RPBE//r2SCAN+rVV10 run on clean Pt(111) surface, butylphosphonic acid adsorbed, 1.07 nm² supercell (remark: not checked against measurements; its electronic state is in doubt) finished: energy change on adsorption of the intact molecule (negative if bound) = 0.30 eV
r²SCAN run on Pca2_1 ZrO2:Si (6.25% of cation sites) with the dopants placed in successive adjacent cation planes perpendicular to the polar phase's c axis, Zr30Si2O64 periodic cell, no epitaxial constraint, relaxed lattice (remark: not checked against measurements) finished: average ion-clamped dielectric constant ε∞ = 4.90
LAK on r2SCAN geometries run on amorphous multicomponent oxide with In, Ga and Zn cations in a mole ratio of 3:1:1, O atom (bonded to 1 In, 1 Ga and 1 Zn; 2.98 Å from the defect) at an O vacancy holding two H (charge +2; as one H on metal and a hydroxyl; the missing O was bonded to 3 In; nearest metals In at 1.8 Å, In at 2.5 Å, In at 2.7 Å, Zn at 3.3 Å and In at 3.5 Å) (remark: such values missed their lab check; a learned potential made the glass) finished: ¹⁷O quadrupole coupling C_Q (eQV_zz/h) = 2.94 MHz
r2SCAN-D4//ωB97X-D3(BJ) run on the gas-phase dissociative ionization e⁻ + GeCl → Ge⁺ + Cl + 2 e⁻ (remark: not checked against measurements) finished: 0 K thermochemical limit for the reaction = 12.12 eV
r2SCAN on HSE06 geometries run on α-quartz SiO2 (P3221), vacancy of Si next to interstitial H, charge -2, spin 1/2, about C1 symmetry, nucleus: Si with 4 O at 1.58 to 1.64 Å, 3.71 Å from the atom with the most spin (remark: the isotropic part lacks core polarization) finished: isotropic hyperfine constant a(²⁹Si) = -14.7 MHz, A_dip(²⁹Si) (A∥ = A_iso + 2A_dip) = -1.78 MHz
TASK run on interstitial O near the interface of SiO2 on Si(001) under 1.5% biaxial compression, 6.0 Å into the amorphous SiO2 from interface 1, bonded to 2 Si at charge 0, bonded to 2 Si at charge -2 (remark: one site in one model; shallow levels aren't counted; probably a metastable form; the defect moves or rebonds away from this site; its depth differs with its charge) finished: stable charge state throughout the Si band gap = -2 e
LAK on r2SCAN geometries run on low-density a-InGaZnO4 model with ρ = 5.24 g·cm⁻³, O atom (bonded to 1 In, 1 Ga and 1 Zn; 1.95 Å from the defect) at interstitial H (charge -1; as a hydroxyl; nearest metals In at 2.4 Å, In at 2.5 Å, Zn at 2.6 Å, Zn at 2.8 Å and Ga at 3.1 Å) (remark: such values missed their lab check; a learned potential made the glass; metals trap two of the electrons, and in HSE06 such forms are almost never as stable as charge +1; includes a lasting rearrangement of the glass) finished: ¹⁷O quadrupole coupling C_Q (eQV_zz/h) = 4.48 MHz
r2SCAN on HSE06 geometries run on 4H-CSi, vacant silicon site next to a carbon-on-silicon antisite, 4H polytype, charge -1, spin 3/2, on the hexagonal site of Si and the quasi-cubic site of Si, about Cs symmetry, nucleus: C with 3 Si at 1.83 Å, 3.63 Å from the atom with the most spin finished: net spin within the atom's Voronoi cell = 0.537 electrons
r2SCAN-D4//ωB97X-D3(BJ) run on gaseous MoCl4(NCMe), name: (acetonitrile)tetrachloromolybdenum (remark: not checked against measurements) finished: vertical ionization potential = 7.88 eV, adiabatic ionization energy = 7.83 eV, EA (vertical) = 1.47 eV, electron affinity (adiabatic) = 2.26 eV, vertical detachment energy (VDE) of the anion = 2.87 eV
RPBE ΔSCF on r2SCAN+rVV10 geometries run on bare Rh(111), O atom (bonded to 2 H, and to Rh of the surface) of intact adsorbed H2O, coverage 1.01 per nm² (remark: not checked against measurements) finished: O 1s binding energy shift relative to O bonded to 2 H in gas-phase H2O, with the work function of the adsorbate-free surface added = -1.86 eV
rev-vdW-DF2 run on *WBr4 → *WBr3 + *Br over W(110) (remark: this method missed its lab check; the barrier may be too low, as DFT didn't follow the whole path; a reactant or product has no intact minimum) finished: energy barrier for the surface reaction from the adsorbed initial state = 0.15 eV
ωB97M-V//ωB97X-D3(BJ) run on gas-phase reaction Si(CH3)3(N(CH3)2) + SiCl(OSiH3)3 → SiCl(CH3)3 + Si(OSiH3)3(N(CH3)2), second reactant: a molecular model of a chloride; surface modeled: silica finished: ratio of the Eckart tunneling-corrected to the uncorrected rate constant for the highest TS at 100 °C = 1, ratio of the Eckart tunneling-corrected to the uncorrected rate constant for the highest TS at 200 °C = 1, ratio of the Eckart tunneling-corrected to the uncorrected rate constant for the highest TS at 300 °C = 1, ratio of the Eckart tunneling-corrected to the uncorrected rate constant for the highest TS at 400 °C = 1
GGA-PBEsol run on polar orthorhombic (Pca21) Hf0.75Zr0.25O2 with La on 12.5% of the cation sites and compensating vacancies on 3.12% of the O sites, stress-free, one quasi-random Hf21Zr7La4O62 cell (remark: not checked against measurements; uncertain, as one strain is very soft) finished: Hill bulk modulus, BH = 193 GPa, polycrystalline shear modulus in the Hill approximation = 81 GPa
r2SCAN+rVV10 run on amorphous HfSiO4 network, one N2 molecule (remark: not checked against measurements; a learned potential made the glass; in some cells what the saddle joins is unconfirmed, or the top is approximate, as no saddle converged) finished: median percolation barrier for permeation through 5 glass cells, each measured from the free gas = 1.76 eV, median ZPE-corrected permeation barrier over 5 cells, from the free gas to the highest point of the easiest path through the amorphous network = 1.82 eV, activation energy for diffusion, from the most stable site to the top of the easiest path through the glass (median of 5 cells) = 1.80 eV, ZPE-corrected Ea for diffusion (energy maximum on the lowest-barrier route through the amorphous solid, relative to the deepest site, median of 5 cells) = 1.82 eV
ωB97M-V//ωB97X-D3(BJ) run on reactant complex of the gas-phase reaction Zr(N(CH3)2)4 + HOSiH2OSiH2OH → Zr(OSiH2OSiH2OH)(N(CH3)2)3 + HN(CH3)2, singlet; second reactant: a molecular model of a pair of neighbouring silanols; surface modeled: silica (remark: not checked against measurements) finished: enthalpy change from the free reactants at 298 K = -87.8 kJ/mol
a mean-field microkinetic model on optB88-vdW//rev-vdW-DF2 (worse than guessing on published processes) run on thermal ALD of MoSi2 on Si-terminated tetragonal MoSi2(112) using MoO2Br2, SiHCl3 and H2 in sequence, doses: 10 Pa for 2 s then 100 Pa for 10 s then 100 Pa for 10 s, with 5 s purges (remark: this model missed its lab check; some by-products' volatility is assumed; saturation is unsure, as dense layers rebuild the surface; no growth of MoSi2, with solid SiO2 favoured; that may be false, as this functional puts deposition too far uphill; not yet steady) finished: net growth per cycle (GPC) of Mo at 300 °C = 0.00 atoms/nm², net growth per cycle (GPC) of Si at 300 °C = 0.0064 atoms/nm², net growth per cycle (GPC) of Mo at 400 °C = 0.0060 atoms/nm², net growth per cycle (GPC) of Si at 400 °C = 0.016 atoms/nm²
r2SCAN + T-matrix and Boltzmann transport run on MgO, oxygen-site nitrogen, defect density 1e20 cm-3, +1 charge state, 2 unpaired spins, electron-phonon scattering not included (remark: this method missed its lab check on dopants that give free carriers; the defect's scattering is probably a little low; leaves out scattering by the defect's spin or reorientation) finished: average inverse relaxation time for phonon-defect scattering at 2 THz = 2.3 ns⁻¹, average inverse relaxation time for phonon-defect scattering at 3 THz = 13 ns⁻¹, average inverse relaxation time for phonon-defect scattering at 4 THz = 41 ns⁻¹, average inverse relaxation time for phonon-defect scattering at 6 THz = 110 ns⁻¹, average inverse relaxation time for phonon-defect scattering at 8 THz = 120 ns⁻¹, average inverse relaxation time for phonon-defect scattering at 12 THz = 130 ns⁻¹
HSE run on HfO4Zr (Cmmm), tungsten interstitial (remark: a lower state may be missing; spin-orbit coupling matters here, and is left out; less sure for a partly filled d or f shell; an unsure finite-size correction; a charge may not be stable; the host's gap may be too narrow; this method missed its lab check) finished: (6+/5+) CTL above the VBM = 2.33 eV, (6+/5+) CTL below the CBM = 2.99 eV
HSE run on beta-N4Si3, silicon self-interstitial, charge -1, spin 1/2, about Cs symmetry, nucleus: Si with 4 N at 1.83 to 1.84 Å and 1 Si at 2.28 Å, 2.28 Å from the atom with the most spin (remark: the isotropic part lacks core polarization) finished: isotropic hyperfine constant a(²⁹Si) = 20.9 MHz, A_dip(²⁹Si) (A∥ = A_iso + 2A_dip) = 0.77 MHz
r2SCAN+rVV10//rev-vdW-DF2 run on SiCl(CH3)3 on Ni(111) (remark: the same calculation in rev-vdW-DF2 missed its lab check) finished: energy of adsorption (negative = exothermic) = -0.70 eV, formation energy (gas-phase reference states: CH4, SiH4, HCl, H2) = -1.04 eV
HSE06 on r2SCAN geometries run on a-Ga-Zn-O (cation ratio Ga:Zn = 1:5), O atom (bonded to 4 Zn; 3.54 Å from the defect) at interstitial H (charge -1; as H on metal; nearest metals Zn at 1.6 Å, Zn at 1.7 Å, Zn at 3.2 Å, Zn at 3.2 Å and Zn at 3.2 Å) (remark: such values missed their lab check; a learned potential made the glass; usually not the lowest form at this charge; the sign means little, as η is near 1) finished: ¹⁷O quadrupole coupling C_Q (eQV_zz/h) = 2.34 MHz
LDA on r2SCAN+rVV10 geometries run on substitutional Y_Hf defect at the (010) 180° domain wall of Pca2_1 HfO2, with the tetragonal pattern reversed and the polar layers in register, which is locally Pbca, charge -1, defect at (0, 0, 0) of the non-polar parent's cell, one defect per 53 Å² of wall, wall moving with oxygen staying in its cation tetrahedron (remark: not checked against measurements) finished: pristine-wall migration barrier for the same area of wall = 1.975 eV
PBE0-D3(BJ)//ωB97X-D3(BJ) run on the gas-phase dissociative ionization e⁻ + H3PO3 → PO(OH)2⁺ + H + 2 e⁻, parent molecule: phosphonic acid (remark: not checked against measurements) finished: 0 K thermochemical limit for the reaction = 11.92 eV
r2SCAN+rVV10 run on Al-doped antipolar orthorhombic Pbca ZrO2 with 6.25% Al on the cation sites and 1.56% charge-compensating O vacancies on the O sites, coherent with the (001) plane of the polar phase at +3% biaxial strain, in its own most stable orientation, one SQS supercell (Zr30Al2O63) finished: mean qB(Al) = 2.58 e, mean qB(Zr) = 2.68 e, mean qB(O) = -1.36 e